First-principles data

Calculations on phenol adsorbed on α-quartz SiO2(0001) with 9.7 geminal silanols per nm² (molecular adsorbate, areal density 0.70 nm⁻²) with ωB97M-V//r2SCAN+rVV10 (remark: the same calculation in r2SCAN+rVV10 missed its lab check) yield a ΔE_ads (negative means binding) of -0.64 eV. With r2SCAN+rVV10, we obtain for Mo(CO)6 on β-Si3N4(0001) with surface coverages of 6.0 NH2/nm² and 6.0 NH/nm² (molecular adsorbate, areal density 0.67 nm⁻²) (remark: not checked against measurements) a ΔE_ads (negative means binding) of -0.43 eV. Calculations on HF adsorbed on fluorinated anatase TiO2(001), with 4.7 terminal F per nm² (coverage 0.78 per nm², intact) with HSE06-D3//r2SCAN+rVV10 (remark: not checked against measurements; the real surface's reconstruction is left out) yield a ΔE_ads (negative means binding) of -0.34 eV. Calculations on OH adsorbed on Si(100)-(2×1), with one F on each dimer atom (coverage 0.85 per nm², intact) with r2SCAN+rVV10 (remark: not checked against measurements; at best metastable, as a reacted form is lower in r2SCAN+rVV10; a bond of the surface opens) yield a ΔE_ads (negative means binding) of -3.07 eV.